Calculated properties

Zn₅Ga₇ (space group C2/m, monoclinic) by r2SCAN -> electron occupation of the 3d subshell per zinc atom 10, DOS-weighted average of E − E_F over occupied Zn 3d states -7.89 eV, electron occupation of the 4s subshell per gallium atom 1.3, DOS-weighted average of E − E_F over occupied Ga 4s states -6.10 eV, electron occupation of the 4p subshell per gallium atom 2.3, DOS-weighted average of E − E_F over occupied Ga 4p states -3.92 eV
Ca₂OsN₄ (space group P2₁, monoclinic) by r2SCAN -> hole effective mass at 7° from [101] 4.3 m_0, m*_h,b 6.2 m_0, hole effective mass at 16° from [10−1] 9.1 m_0
RhCu₅Zn₆ (space group Cmmm, orthorhombic) by r2SCAN -> electron occupation of the 4d subshell per rhodium atom 8.8, DOS-weighted average of E − E_F over occupied Rh 4d states -2.44 eV, electron occupation of the 3d subshell per copper atom 9.8, DOS-weighted average of E − E_F over occupied Cu 3d states -3.37 eV, electron occupation of the 3d subshell per zinc atom 10, DOS-weighted average of E − E_F over occupied Zn 3d states -7.70 eV
Cs₂Cd₂Te₂S (space group C2/m, monoclinic) by r2SCAN+rVV10 -> m*_h,b 0.38 m_0, hole effective mass m_h* at 10° from the (001) normal 2.0 m_0, m_h at 10° to [100] 3.7 m_0
Ba₂Au₂Al₆Ge₃ (space group I4mm, tetragonal) by r2SCAN -> electron occupation of the 5p subshell per barium atom 5.9, DOS-weighted average of E − E_F over occupied Ba 5p states -13.95 eV, electron occupation of the 5d subshell per gold atom 9.6, DOS-weighted average of E − E_F over occupied Au 5d states -5.93 eV, electron occupation of the 3p subshell per aluminum atom 2.1, DOS-weighted average of E − E_F over occupied Al 3p states -4.18 eV
Ru(CO)₆(BF₄)₂ (space group I4/m, tetragonal) by r2SCAN+rVV10 -> shear modulus of elasticity 11.4 GPa, Young's modulus E 28.3 GPa, Poisson's ratio (μ) 0.24, mass density 2.56 g/cc, K 18.1 GPa, universal anisotropy factor A_U 0.31
La₂WO₆ (space group C2/c, monoclinic) by HSE06 -> calculated minimum direct energy gap 4.48 eV, bandgap calculated with spin–orbit coupling (SOC) 4.38 eV, calculated direct band gap with SOC 4.45 eV
VRh4Zn3 (space group R-3m) by r2SCAN -> mean interband ε″ (800–2500 nm) 34
Sr2VO4 (space group Pna21) by r2SCAN+U -> maximum sphere-projected spin moment 0.72 μ_B, average spin splitting within 1 eV below the valence band maximum 0.001 eV, average spin splitting within 1 eV above the conduction band minimum 0.002 eV, total energy of the lowest non-AM ordering minus that of the lowest AM ordering 0.7 meV per magnetic atom
Ba₂Pd₄Zn₃Sn (space group P-4m2, tetragonal) by r2SCAN -> reflectivity at 450 nm 49 %, reflectivity at 550 nm 61 %, reflectivity at 633 nm 63 %, reflectivity at 650 nm 64 %
TaS4I (space group C2/c) by r2SCAN+rVV10 -> Ta 5d projected DOS at the Fermi level (states/eV per Ta atom) 0.27, S 3p projected DOS at the Fermi level (states/eV per S atom) 0.035, I 5p projected DOS at the Fermi level (states/eV per I atom) 0.048
CuMnAsO₆ (space group P-31c, trigonal) by r2SCAN+U -> bulk modulus K 176 GPa
SrZn₂GaAl (space group I4mm, tetragonal) by r2SCAN -> unscreened plasma energy of the conduction electrons 6.03 eV, smallest eigenvalue of the unscreened plasma frequency tensor 5.75 eV, first (lowest) plasmon energy 12.22 eV, solar absorptance α_s (opaque) 38 %, visible light transmittance of a 10 nm film 22 %, bandwidth of hyperbolic dispersion 0.00 eV
ZrMoO4 (space group I41/amd) by r2SCAN+U -> magnitude of e²qQ/h at the Mo site 0.904 MHz, highest ν_NQR(Mo) 0.271 MHz, V_zz(O) -3.31 ×10²¹ V/m², EFG asymmetry parameter η at the O site 0.96, magnitude of e²qQ/h at the O site 2.05 MHz, highest ν_NQR(O) 0.546 MHz
Ca₂MnIrO₆ (space group C2/m, monoclinic) by r2SCAN+U -> formation energy from the elements -2.2 eV per atom
PZT 75/25 (space group Pm, monoclinic) by r2SCAN -> bulk modulus K 126 GPa
Mg₆PdCu₂ (space group Immm, orthorhombic) by r2SCAN -> unscreened plasma energy of the conduction electrons 5.22 eV, smallest eigenvalue of the unscreened plasma frequency tensor 4.90 eV, first (lowest) plasmon energy 10.83 eV, −ε_1/ε_2 at 633 nm 1.7, solar absorptance α_s (opaque) 19 %, visible light transmittance of a 10 nm film 28 %
La₂YBi₃ (space group Immm, orthorhombic) by HSE06 -> calculated band gap E_g 0.0 eV
Ni₃Cu₂Ge₂ (space group R-3m, rhombohedral) by r2SCAN -> minimum nickel–germanium bond distance d_min 2.29 Å, minimum nickel–copper bond distance d_min 2.52 Å
KOsOF₄ (space group C2/m, monoclinic) by r2SCAN -> net magnetization 0.0 μB/atom
Hf₆Zr₃N (space group Cmc2₁, orthorhombic) by r2SCAN -> bandgap calculated with spin–orbit coupling (SOC) 0.00 eV
Zn₃BeTe₄ (space group P-43m, cubic) by r2SCAN+rVV10 -> bulk modulus K 54 GPa
Na₃SmY₂S₆ (space group C2/m, monoclinic) by HSE06 (remark: 4f levels left out) -> calculated band gap E_g 3.2 eV
MnNi₄Ge (space group C2/m, monoclinic) by r2SCAN -> electron occupation of the 3d subshell per manganese atom 5.7, DOS-weighted average of E − E_F over occupied Mn 3d states -2.97 eV, electron occupation of the 3d subshell per nickel atom 8.9, DOS-weighted average of E − E_F over occupied Ni 3d states -1.98 eV, electron occupation of the 4s subshell per germanium atom 1.5, DOS-weighted average of E − E_F over occupied Ge 4s states -9.98 eV